Within PET-OMat-S (machine-learned potential), tetragonal Cr2Rh5Pt (I4/mmm) is found to have a lowest Γ-point phonon frequency excluding acoustic modes (imaginary reported as negative) of 77.89 1/cm.
monoclinic Mg2HgZnTe4 (Pm) was studied in SevenNet-l3i5 (machine-learned potential), where its lowest Γ-point phonon frequency excluding acoustic modes (imaginary reported as negative) equals 21.19 1/cm.
triclinic C17H22B10 (P-1) (under an applied pressure of 1.5 GPa) was studied in PET-OMAD-S+D3(BJ) (machine-learned potential), where its lowest Γ-point phonon frequency excluding acoustic modes (imaginary reported as negative) equals 46.55 1/cm.
Within PET-OMat-S (machine-learned potential), Ti5Mo4 (P-3m1) is found to have a lowest Γ-point phonon frequency excluding acoustic modes (imaginary reported as negative) of 90.78 1/cm.